We ran DFT-r2SCAN on hexagonal La<sub>3</sub>NiPt<sub>2</sub>Zn<sub>3</sub> in P-62m and found that its shortest Ni–Zn bond length is 2.57 angstrom, its shortest Pt–Zn bond length is 3.00 angstrom and its shortest La–Pt bond length is 3.01 angstrom.
When Mg2Al2Te5 in P-3m1 is calculated with r2SCAN+rVV10, the shortest Al–Te bond length is 2.52 angstrom and the shortest Mg–Te bond length is 2.87 angstrom.
We ran DFT-r2SCAN on TiAt2O7 in Cmcm and found that its shortest Ti–O bond length is 1.90 angstrom and its shortest At–O bond length is 1.97 angstrom.
When monoclinic TlIn<sub>2</sub>Br<sub>3</sub> in P2<sub>1</sub>/m is calculated with r2SCAN+rVV10, the shortest In–Br bond length is 2.90 angstrom and the shortest Tl–Br bond length is 3.18 angstrom.